DFT results

According to MACE-MPA-0 (machine-learned potential), Li$_{5}$Ag in P-62m has a volume per atom of 18 Å³/atom.

According to DFT-LDA, ZrSnTi$_{2}$Te$_{8}$ in C2/m has a volume per atom of 28 Å³/atom.

According to HISS, Na$_{2}$NiZnO$_{4}$ in P2/m ([100] axis strained by +2.4%, remaining dimensions unchanged) (remark: doubtful) has a theoretical band-gap energy of 1.8 eV.

At the GGA-PBEsol level, Na$_{2}$HgS$_{2}$ in I4/mmm shows a total (electronic + ionic) dielectric constant of 7.